With DFT-r2SCAN, we obtain for Sn substituting for Si in ZnIn2SiO6 in R-3 (1 in 4) a theoretical maximum gap around the Fermi energy of 2.043 eV and a theoretical highest occupied to lowest unoccupied eigenvalue gap of 2.043 eV.
With DFT-r2SCAN, we obtain for a Hf dopant on a Ta site (site 2 of 2) in WNbTa$_{2}$Si$_{8}$ in P2/m, #10 (substituted fraction x = 1/8) a substitution energy of 0.49 eV.
With DFT-HSE06, we obtain for a neutral N vacancy (next to 5 Hf and 1 Nb) in Hf4NbN5 in I4/m (30-atom cell, from the pure elements) (remark: doubtful: it includes the strain energy of another functional's geometry) an E$_{form}$ of 3.21 eV.
With PBEsol+DMFT, we obtain for TaNb4VC3 in P3m1 a largest paramagnetic-state d-shell local moment at long times of 0.179 μ_B and a highest instantaneous on-site magnetic moment of the d electrons of 1.800 μ_B.
With PET-MAD-S 1.6+D3(BJ) (machine-learned potential), we obtain for TiCl2 in R3m a volume of 19.0 Å³/atom.
Calculations on the (100) surface of MgNi2Si2 in I4/mmm (11.4 Å film) with DFT-PBEsol yield a surface energy of 1.54 J m⁻².
With DFT-HSE06, we obtain for Ti$_{3}$Hf$_{3}$C$_{2}$N$_{4}$ in P4mm, #99 a N(E) within ~0.4 eV of E$_{F}$ of 0.227 states/eV per atom.
Calculations on an Ir dopant on a Cu site in infinite-layer CuCaO$_{2}$ (substituted fraction x = 1/8) with DFT-PBEsol yield a N(E) within ~0.4 eV of E$_{F}$ of 0.262 states/eV per atom, a spin polarisation near the Fermi level of -9.45 %, a cell spin magnetic moment of 1.586 μ_B and a maximum site-projected spin moment of 0.725 μ_B.
Calculations on a neutral C vacancy (site 1 of 2) in Ti3VC3 in Cmcm (28-atom cell) with DFT-HSE06 yield a N(E) within ~0.4 eV of E$_{F}$ of 0.306 states/eV per atom.
Calculations on a Co$_{2}$Rh$_{7}$(10$\bar{1}$0) slab in P$\bar{3}$1m, #162 (7.9 Å thick film) with optB86b-vdW (remark: not the ground state) yield a work function Φ of 4.66 eV.
With DFT (LDA), we obtain for dicopper telluride in C2/m, #12 a N(E) within ~0.4 eV of E$_{F}$ of 0.239 states/eV per atom.
Calculations on a neutral vacant Bi site (7-fold site) in Bi$_{2}$MnS$_{4}$ in C2/m, #12 (28-atom cell, chemical potentials of the pure elements) with DFT-PBEsol (remark: not the ground state) yield an E$_{form}$ of 1.33 eV.
Calculations on Al$_{2}$Ga$_{3}$InP$_{3}$Sb$_{2}$As in P1, #1 with DFT-r2SCAN yield a volume of 24.3 Å³/atom.
Calculations on a Mg dopant on a Si site in cubic barium silicide (substituted fraction x = 1/16) with DFT-PBEsol yield a substitution energy of 0.64 eV.
Calculations on Ir$_{2}$Hf$_{2}$Ca in I4/mmm, #139 with vdW-DF-cx (remark: doubtful: it includes the strain energy of another functional's geometry) yield an E$_{form}$ of -0.71 eV/atom.
Calculations on a Si dopant on a P site (next to 5 Nb and 1 Ta) in Nb$_{4}$Ta$_{2}$As$_{3}$P$_{3}$ in Cm, #8 (substituted fraction x = 1/9) with r2SCAN+rVV10+SOC yield a N(E) within ~0.4 eV of E$_{F}$ of 0.271 states/eV per atom.